Relaxed structures from a DFT study of the aqueous cleavage of the Si-O bond of Si(OH)3-OPO(OH)2 (a cluster model of phosphosilicate glass) by OH⁻ with N(CH3)4⁺; 3 further explicit waters, its parts already together

They can include metastable forms and fragments. Learned potentials proposed many of the starting structures.

The reactants' complex (4 C, 24 H, 1 N, 11 O, 1 P and 1 Si atoms, singlet), relaxed in B3LYP-D4 in a continuum of water:
42
pbc="F F F"
O 0.823 0.996 2.708
P 0.849 1.822 1.46
O -0.669 2.206 1.12
O 1.714 3.052 1.441
O 1.284 0.859 0.256
Si 1.574 0.765 -1.367
O 0.199 1.102 -2.183
O 2.019 -0.745 -1.721
O 2.78 1.791 -1.772
O 1.934 4.263 -0.916
C -1.212 -2.585 -1.114
N -1.944 -1.899 0
C -3.078 -2.764 0.459
C -1.001 -1.659 1.141
C -2.479 -0.586 -0.487
O -0.673 3.543 -1.247
O 2.386 -2.488 0.229
O 1.969 -1.442 2.703
H -0.77 2.768 0.306
H 2.406 5.108 -0.925
H -0.225 1.972 -1.995
H 2.175 -1.399 -0.978
H 2.613 2.747 -1.589
H 1.913 3.948 0.032
H -0.832 -3.543 -0.742
H -1.912 -2.747 -1.943
H -0.382 -1.945 -1.432
H -2.668 -3.716 0.814
H -3.754 -2.93 -0.388
H -3.603 -2.247 1.271
H -0.184 -1.025 0.787
H -1.549 -1.157 1.946
H -0.615 -2.625 1.483
H -1.64 0.024 -0.836
H -2.994 -0.091 0.344
H -3.178 -0.781 -1.31
H -1.355 4.148 -1.576
H 0.178 4.044 -1.232
H 2.252 -2.085 1.127
H 3.295 -2.825 0.235
H 1.558 -0.536 2.697
H 2.796 -1.338 3.196

The products' complex (4 C, 24 H, 1 N, 11 O, 1 P and 1 Si atoms, singlet), relaxed in B3LYP-D4 in a continuum of water:
42
pbc="F F F"
O -1.808 0.781 0.976
P -1.768 -0.722 1.082
O -3.233 -1.328 0.927
O -1.442 -1.015 2.629
O -0.809 -1.458 0.19
Si -1.059 0.177 -3.105
O -0.892 -0.182 -4.697
O -2.657 0.205 -2.714
O -0.381 1.633 -2.826
O -0.307 -1.055 -2.353
C 1.978 0.882 2.23
N 2.766 -0.128 1.453
C 2.409 -0.035 -0.001
C 2.445 -1.504 1.958
C 4.23 0.139 1.627
O -3.787 -1.99 -1.554
O -0.168 2.473 -0.308
O -3.466 1.899 -0.836
H -3.472 -1.596 -0.017
H -1.328 -1.958 2.835
H -1.255 0.438 -5.346
H -2.985 0.887 -2.059
H -0.282 1.954 -1.885
H -0.506 -1.199 -1.383
H 2.25 0.796 3.288
H 2.225 1.882 1.851
H 0.912 0.675 2.089
H 3.005 -0.773 -0.552
H 2.638 0.978 -0.35
H 1.341 -0.248 -0.11
H 3.022 -2.231 1.375
H 1.371 -1.677 1.831
H 2.721 -1.557 3.018
H 4.791 -0.61 1.056
H 4.447 1.147 1.252
H 4.473 0.068 2.694
H -4.735 -1.991 -1.752
H -3.413 -1.227 -2.061
H 0.741 2.408 0.02
H -0.689 1.814 0.221
H -2.931 1.505 -0.099
H -4.391 1.742 -0.596

An intermediate (4 C, 24 H, 1 N, 11 O, 1 P and 1 Si atoms, singlet), relaxed in B3LYP-D4 in a continuum of water:
42
pbc="F F F"
O 3.023 -1.63 -0.832
P 1.665 -1.523 -0.185
O 0.655 -2.581 -0.537
O 1.804 -1.504 1.405
O 1.039 -0.098 -0.497
Si 1.241 1.301 -1.372
O -0.183 2.041 -1.801
O 1.577 2.222 0.045
O 2.676 1.694 -2.106
O 0.862 0.201 -3.021
C -2.554 0.434 0.295
N -2.234 0.046 1.708
C -3.389 0.392 2.597
C -1.01 0.784 2.161
C -1.979 -1.431 1.77
O 2.897 -1.462 -3.498
O -1.017 -1.607 -2.425
O 2.591 0.901 2.17
H -0.455 -2.048 -1.732
H 2.165 -0.631 1.751
H -0.481 2.686 -1.143
H 1.949 3.101 -0.113
H 2.815 1.418 -3.022
H 0.089 -0.418 -2.876
H -2.733 1.515 0.264
H -1.701 0.171 -0.338
H -3.449 -0.113 -0.021
H -4.273 -0.153 2.247
H -3.138 0.096 3.623
H -3.559 1.474 2.542
H -1.214 1.86 2.107
H -0.182 0.52 1.498
H -0.787 0.487 3.193
H -2.887 -1.953 1.448
H -1.144 -1.67 1.103
H -1.731 -1.697 2.804
H 1.615 -0.403 -3.288
H 3.692 -1.031 -3.846
H -1.128 -2.268 -3.124
H 3.059 -1.577 -2.521
H 3.553 1.019 2.171
H 2.261 1.434 1.396

An intermediate (4 C, 24 H, 1 N, 11 O, 1 P and 1 Si atoms, singlet), relaxed in B3LYP-D4 in a continuum of water:
42
pbc="F F F"
O 1.613 1.011 2.67
P 1.23 1.747 1.432
O -0.208 2.355 1.653
O 2.189 2.987 1.159
O 1.238 0.902 0.15
Si 1.766 0.956 -1.596
O 0.242 1.589 -1.964
O 1.985 -0.702 -1.459
O 2.297 0.902 -3.257
O 2.963 2.057 -1.115
C -1.405 -2.041 -0.976
N -2.08 -1.379 0.187
C -3.347 -2.108 0.513
C -1.164 -1.408 1.374
C -2.395 0.044 -0.165
O -1.189 3.346 -0.537
O 2.177 -2.694 0.464
O 1.804 -1.654 3.031
H -0.611 2.801 0.834
H 2.661 2.845 0.284
H 0.09 1.681 -2.916
H 2.282 -1.102 -2.289
H 2.309 1.749 -3.725
H 3.548 2.372 -1.818
H -0.475 -1.503 -1.192
H -1.188 -3.081 -0.706
H -2.081 -2.002 -1.839
H -3.096 -3.143 0.774
H -4 -2.082 -0.367
H -3.828 -1.606 1.361
H -0.244 -0.88 1.111
H -1.665 -0.91 2.213
H -0.947 -2.453 1.621
H -1.462 0.551 -0.427
H -2.862 0.522 0.703
H -3.082 0.045 -1.019
H -0.669 2.745 -1.135
H -0.868 4.241 -0.724
H 2.09 -1.933 -0.151
H 2.052 -2.316 1.363
H 2.591 -1.779 3.582
H 1.738 -0.673 2.9
